Computed values

DFT-PBEsol run on Ga3Co4V (I4/mmm, tetragonal) finished: density of states N(E) averaged over approximately E_F ± 0.2 eV = 0.500 states/eV per atom, spin polarization near E_F = 58.21 %, highest spin moment of any atom = 0.581 μB, MAE (positive for easy axis) = 0.005 meV/atom, uniaxial magnetocrystalline anisotropy constant K_u (positive for easy axis) = 0.063 MJ/m³, local orbital moment on the most magnetic species = 0.013 μB
DFT-PBEsol run on PbNiLu (P6_3mc, hexagonal), pressure: 8 GPa finished: density of states N(E) averaged over approximately E_F ± 0.2 eV = 0.614 states/eV per atom
AM05 run on Ni2FeAl (Fm-3m) finished: density of states N(E) averaged over approximately E_F ± 0.2 eV = 1.054 states/eV per atom, avg. Fermi velocity v_F = 2.707 10⁵ m/s, spin polarization near E_F = -58.23 %, highest spin moment of any atom = 2.699 μB
r²SCAN+SOC run on Al2W (I4/mmm, tetragonal) finished: density of states N(E) averaged over approximately E_F ± 0.2 eV = 0.759 states/eV per atom